Calculated properties

Formula  Space group  System  Theory  Remark  Surface energy per unit area [J/m²]
MgCdZn3Se5  Imm2  (100) surface, 6.1 Å film  BLYP  doubtful: it includes the strain energy of another functional's geometry  0.34
PrSbTe  P4/nmm  (100) surface, 4.4 Å film  MACE-MPA-0 (machine-learned potential)  -  0.44
AlIn4P5(1 0 0) slab  Imm2, No. 44  4.1 Å film  PET-OMAD-S (machine-learned potential)  -  0.64
BSbO4  I-4  (100) surface, 4.8 Å film  LDA  doubtful: it includes the strain energy of another functional's geometry  1.25